{"formula": "baddeleyite-type hafnium oxide", "case": "complex of zirconium on the hafnium site and an oxygen monovacancy (Zr_Hf–V_O), 4-fold Hf-coordinated O site, mean distance 2.20 Å, total magnetic moment 1 μB for q = +1 and 0 μB for q = 0, metastable configuration for q = +1", "xc": "HSE06", "remark": "such values missed their lab check", "PL FWHM (0 K, electron capture, initial charge +1) [eV]": 0.48}